PBEsol predicts that LiAsCr4O8 (I-4m2) (+0.5% biaxial strain in the (001) plane) has a magnetization M of 0.00 μB/atom. PBE predicts that MnMoGe2 (P21) (+1% biaxial strain in the (001) plane) has a V/N of 15.1 A^3/atom. PBEsol gives In2Ga3AsN4 (P1) (+1.6% uniaxial strain along [001]) (remark: doubtful: the gap is so narrow that the bands may be inverted) a hole eff. mass (directional harmonic avg.) of 0.117 mₑ. PBEsol predicts that GeSiO4 (Cmmm) has a static relative permittivity of 12.2.